Computed values

1. H4 Sr1 Ti1 (R-3m): DFT-r2SCAN average DOS within approximately ±0.2 eV of the Fermi level 0.336 states/eV per atom
2. Ag1 Al5 Ni1 Rh1 (P3m1), at a pressure of 4 GPa: DFT-HSE06 average DOS within approximately ±0.2 eV of the Fermi level 0.170 states/eV per atom